DFT-r2SCAN run on NiAs-type BiPt finished: avg. Bader vol. (Pt) = 22.5 Å³, avg. Bader vol. (Bi) = 23.6 Å³
DFT-r2SCAN run on Pd3Cu2B (Cmmm) finished: avg. Bader vol. (Pd) = 15.4 Å³, avg. Bader vol. (Cu) = 12.0 Å³, avg. Bader vol. (B) = 6.2 Å³
r2SCAN+rVV10 run on Bi2BaO4 (R-3m) finished: avg. Bader vol. (Ba) = 23.9 Å³, avg. Bader vol. (Bi) = 24.9 Å³, avg. Bader vol. (O) = 17.0 Å³
DFT-r2SCAN run on η-Co6W6C finished: avg. Bader vol. (W) = 14.7 Å³, avg. Bader vol. (Co) = 10.6 Å³, avg. Bader vol. (C) = 9.6 Å³
DFT-r2SCAN run on Y2RaSi2O7F2 (P-1) finished: avg. Bader vol. (Ra) = 26.5 Å³, avg. Bader vol. (Y) = 12.3 Å³, avg. Bader vol. (Si) = 2.8 Å³, avg. Bader vol. (O) = 15.1 Å³, avg. Bader vol. (F) = 14.7 Å³
DFT-r2SCAN run on CdGeN2 (Pna21) finished: avg. Bader vol. (Cd) = 16.1 Å³, avg. Bader vol. (Ge) = 8.8 Å³, avg. Bader vol. (N) = 13.8 Å³
DFT-r2SCAN run on AuLaO3 (P21/m) finished: avg. Bader vol. (La) = 19.2 Å³, avg. Bader vol. (Au) = 18.6 Å³, avg. Bader vol. (O) = 13.7 Å³
DFT-r2SCAN run on Co5Si (P4/mmm) finished: avg. Bader vol. (Co) = 11.0 Å³, avg. Bader vol. (Si) = 9.4 Å³
r2SCAN+U run on Fe2GdBaO5 (Pmma) finished: avg. Bader vol. (Ba) = 22.2 Å³, avg. Bader vol. (Gd) = 13.9 Å³, avg. Bader vol. (Fe) = 9.3 Å³, avg. Bader vol. (O) = 12.9 Å³
r2SCAN+U run on lindgrenite (Cu3Mo2O10H2) finished: avg. Bader vol. (Cu) = 9.3 Å³, avg. Bader vol. (Mo) = 11.2 Å³, avg. Bader vol. (O) = 15.4 Å³, avg. Bader vol. (H) = 2.0 Å³
DFT-r2SCAN run on Ga3Ru4Sc2 (C2/m) finished: avg. Bader vol. (Sc) = 9.7 Å³, avg. Bader vol. (Ru) = 18.9 Å³, avg. Bader vol. (Ga) = 13.7 Å³
DFT-r2SCAN run on AgIn3Sn2S8 (R3m) finished: avg. Bader vol. (Ag) = 23.4 Å³, avg. Bader vol. (In) = 15.9 Å³, avg. Bader vol. (Sn) = 20.4 Å³, avg. Bader vol. (S) = 27.8 Å³
r2SCAN+rVV10 run on V3RhS8 (C2) finished: avg. Bader vol. (Rh) = 13.4 Å³, avg. Bader vol. (V) = 8.5 Å³, avg. Bader vol. (S) = 22.6 Å³
DFT-r2SCAN run on Sn2NiBa (Cmmm) finished: avg. Bader vol. (Ba) = 27.1 Å³, avg. Bader vol. (Ni) = 17.1 Å³, avg. Bader vol. (Sn) = 30.7 Å³
r2SCAN+U+rVV10 run on VS2O8 (C2/m) finished: avg. Bader vol. (V) = 7.4 Å³, avg. Bader vol. (S) = 3.6 Å³, avg. Bader vol. (O) = 15.1 Å³
r2SCAN+U run on VScNaF6 (P42nm) finished: avg. Bader vol. (Na) = 7.7 Å³, avg. Bader vol. (Sc) = 8.2 Å³, avg. Bader vol. (V) = 10.7 Å³, avg. Bader vol. (F) = 15.2 Å³
r2SCAN+rVV10 run on HgAg3K3Cl8 (R-3m) finished: avg. Bader vol. (K) = 20.6 Å³, avg. Bader vol. (Ag) = 20.0 Å³, avg. Bader vol. (Hg) = 20.0 Å³, avg. Bader vol. (Cl) = 29.9 Å³
DFT-r2SCAN run on Ba5Pd3 (C2/m) finished: avg. Bader vol. (Ba) = 33.9 Å³, avg. Bader vol. (Pd) = 41.7 Å³
DFT-r2SCAN run on Tl3RuBr2F6 (C2/m) finished: avg. Bader vol. (Tl) = 32.4 Å³, avg. Bader vol. (Ru) = 9.6 Å³, avg. Bader vol. (Br) = 38.9 Å³, avg. Bader vol. (F) = 16.9 Å³
DFT-r2SCAN run on PtIrHf (Cmcm) finished: avg. Bader vol. (Hf) = 11.9 Å³, avg. Bader vol. (Ir) = 18.9 Å³, avg. Bader vol. (Pt) = 19.6 Å³
DFT-r2SCAN run on InAg4 (Fdd2) finished: avg. Bader vol. (Ag) = 18.2 Å³, avg. Bader vol. (In) = 18.6 Å³
r2SCAN+rVV10 run on Sr4Se3 (R-3m) finished: avg. Bader vol. (Sr) = 24.1 Å³, avg. Bader vol. (Se) = 41.8 Å³
DFT-r2SCAN run on ScInAl (P-6m2) finished: avg. Bader vol. (Sc) = 13.1 Å³, avg. Bader vol. (In) = 29.8 Å³, avg. Bader vol. (Al) = 18.1 Å³
DFT-r2SCAN run on RhPbLiF6 (P-31c) finished: avg. Bader vol. (Li) = 3.0 Å³, avg. Bader vol. (Pb) = 22.2 Å³, avg. Bader vol. (Rh) = 12.0 Å³, avg. Bader vol. (F) = 14.9 Å³
r2SCAN+U run on Cs4U3Si4O17 (Cm) finished: avg. Bader vol. (Cs) = 36.1 Å³, avg. Bader vol. (U) = 16.3 Å³, avg. Bader vol. (Si) = 2.8 Å³, avg. Bader vol. (O) = 17.2 Å³
DFT-r2SCAN run on AlPt2YSi (P4/nmm) finished: avg. Bader vol. (Y) = 14.9 Å³, avg. Bader vol. (Pt) = 27.4 Å³, avg. Bader vol. (Al) = 6.9 Å³, avg. Bader vol. (Si) = 11.7 Å³
DFT-r2SCAN run on Y4GeAs2Se (P2/m) finished: avg. Bader vol. (Y) = 15.9 Å³, avg. Bader vol. (Ge) = 34.8 Å³, avg. Bader vol. (As) = 33.8 Å³, avg. Bader vol. (Se) = 32.5 Å³
DFT-r2SCAN run on Ga2Mg5Ca (Immm) finished: avg. Bader vol. (Ca) = 17.0 Å³, avg. Bader vol. (Mg) = 12.1 Å³, avg. Bader vol. (Ga) = 53.5 Å³
r2SCAN+U run on perovskite-type Ta2CuO6 (Pmmm) finished: avg. Bader vol. (Cu) = 9.4 Å³, avg. Bader vol. (Ta) = 9.0 Å³, avg. Bader vol. (O) = 13.1 Å³
r2SCAN+rVV10 run on NpAuRbS3 (Cmcm) finished: avg. Bader vol. (Rb) = 26.7 Å³, avg. Bader vol. (Au) = 22.3 Å³, avg. Bader vol. (Np) = 18.8 Å³, avg. Bader vol. (S) = 28.1 Å³
DFT-r2SCAN run on NiZr2Si (Amm2) finished: avg. Bader vol. (Zr) = 15.2 Å³, avg. Bader vol. (Ni) = 18.6 Å³, avg. Bader vol. (Si) = 20.8 Å³
DFT-r2SCAN run on Mo2Sc5 (I4/mmm) finished: avg. Bader vol. (Sc) = 19.7 Å³, avg. Bader vol. (Mo) = 24.1 Å³